formula & case & functional & remark & activation barrier in the forward direction [eV] & reaction energy, ΔE [eV] \\
\hline
threefold-coordinated Si atom bonded to two Si and one O, close to the SiO2/Si(001) interface & 1.2 Å into the Si from interface 1, total charge +1, reaction: Si-H + H on an anion → bare Si + H2 & HISS & one path at one site in one model; the reactants have a lower arrangement; the same calculation in HSE06 missed its lab check & 1.06 & 0.42 \\